Calculated properties

PBE0 predicts that Mg on Al's site next to N on O's site in theta-Al2O3 [C2/m] (remark: Mg_Al–N_O(+3) has rearranged away from the named sites; the host may rearrange around Mg_Al–N_O(+3)) has a binding energy (positive if they attract) (Mg_Al(0) + N_O(+3) → Mg_Al–N_O(+3)) of 1.39 eV.